{"formula": "Ba₂CuHgO₅", "sg": "P4/mmm", "xc": "r²SCAN", "largest site-resolved magnetic moment [Bohr magnetons]": 0.82, "net magnetization [T]": 0.00, "Fermi-level spin polarization magnitude [%]": 0.0, "energy change from FM to the most stable non-FM ordering [meV per magnetic atom]": -32.7}
{"formula": "Bi₂P₄O₁₃", "sg": "C2/c", "xc": "r²SCAN", "total magnetic moment per atom [Bohr magnetons per atom]": 0.00}
{"formula": "Ti₅Sn₃C₃", "sg": "P3m1", "xc": "r²SCAN", "formation energy from the elements [eV atom⁻¹]": -0.69}
{"formula": "−1% strained Ir₃Au/Ru(0001) surface at 10000 Pa and 100 °C", "xc": "VASP (RPBE)", "remark": "counted from water less hydrogen", "O adsorbate energy [eV]": 1.05}